DFT results

[r2SCAN+D3(BJ)-ATM] Cu2CdSiSe4 [I-42m]: average electron effective mass = 0.11 mₑ
[TASK] BeAg2SiTe4 [I-4]: average electron effective mass = 0.34 mₑ